Calculated properties

ReTeS (space group F-43m), temperature: 600, bands: hse06, carriers: holes, doping: 19 by phonons at Γ and the response to a field (r2SCAN+rVV10) -> static dielectric constant used in AMSET 16.1, effective POP energy 23 meV
BiIrS (space group P2_13), temperature: 600, bands: hse06, carriers: holes, doping: 19 by phonons at Γ and the response to a field (r2SCAN+rVV10) -> static dielectric constant used in AMSET 25.6, effective POP energy 20 meV
BaPdS2 (space group Cmcm) by phonons at Γ and the response to a field (r2SCAN+rVV10) -> static dielectric constant used in AMSET 20.3, effective POP energy 17 meV
Ge2As3P (space group Cm), temperature: 900, bands: hse06, carriers: holes, doping: 19 by phonons at Γ and the response to a field (r2SCAN+rVV10) -> static dielectric constant used in AMSET 13.0, effective POP energy 26 meV
Cs4NbInP4 (space group I222), temperature: 900, bands: hse06, carriers: holes, doping: 19 by phonons at Γ and the response to a field (r2SCAN) -> static dielectric constant used in AMSET 10.1, effective POP energy 16 meV
Sr4PtAs2 (space group I-42d), temperature: 900, bands: hse06, carriers: electrons, doping: 19 by phonons at Γ and the response to a field (r2SCAN+rVV10) -> static dielectric constant used in AMSET 22.8, effective POP energy 18 meV
BaSe2 (space group I4/mcm), temperature: 600, bands: hse06, carriers: electrons, doping: 19 by phonons at Γ and the response to a field (r2SCAN+rVV10) -> static dielectric constant used in AMSET 10.0, effective POP energy 18 meV
antiperovskite Mg3BiN, temperature: 600, bands: hse06, carriers: holes, doping: 19 by phonons at Γ and the response to a field (r2SCAN+rVV10) -> static dielectric constant used in AMSET 26.1, effective POP energy 42 meV